Within optB88-vdW//r2SCAN+rVV10, the reaction Ru(C6H6)(chd) → Ru(C6H6)* + chd (Ru(C6H6)(chd) = (benzene)(1,3-cyclohexadiene)ruthenium) on TiN(111), with a full layer of O in the places of the next N, and H on one O in three (0.93 nm² cell) (remark: r2SCAN+rVV10 missed its lab check on barriers; crowded by its periodic images; its electronic state is in doubt) is found to have an activation barrier (from the adsorbed state) of 2.56 eV and a transition-state energy (relative to the separated reactants) of 1.51 eV. Within rev-vdW-DF2//r2SCAN+rVV10, the reaction Ru(acac)(CO)2* + H2 → RuH(CO)2* + Hacac on amorphous Ta2O5 with 4.7 OH per nm², carrying the product of O-H* + Ru(acac)2(CO)2 → O-Ru(acac)(CO)2* + Hacac (1.27 nm² cell) (remark: not checked against measurements; a lower path may exist; one patch of a glass that a learned potential made; the precursor's own reaction is doubtful; the reference surface relaxed to a lower form; the slab has a lower form) is found to have an activation barrier (from the adsorbed state) of 1.71 eV and a transition-state energy (relative to the separated reactants) of 1.63 eV. Within HSE06-D3(BJ)//r2SCAN+rVV10, the reaction Ru(C5H5)* + H2 → RuH(C5H5)* + H* (with that H on an atom that held the fragment) on β-Si3N4(0001) with 6.0 OH and 6.0 NH per nm², carrying the product of O-H* + RuCp2 → O-Ru(C5H5)* + CpH (1.50 nm² cell) (remark: not checked against measurements; a higher saddle may lie on the way; an unconfirmed saddle; the slab has a lower form) is found to have an activation barrier (from the adsorbed state) of 1.03 eV and a transition-state energy (relative to the separated reactants) of 0.39 eV. Within HSE06-D3(BJ)//r2SCAN+rVV10, the reaction O-H* + Mo(NtBu)2(NMe2)2 → O-Mo(NtBu)2(NMe2)* + HNMe2 (Mo(NtBu)2(NMe2)2 = bis(tert-butylimido)bis(dimethylamido)molybdenum) on amorphous HfO2 with 6.7 OH per nm² (2.39 nm² cell) (remark: r2SCAN+rVV10 missed its lab check on barriers; one patch of a glass that a learned potential made) is found to have an activation barrier (from the adsorbed state) of 0.28 eV and a transition-state energy (relative to the separated reactants) of -1.53 eV.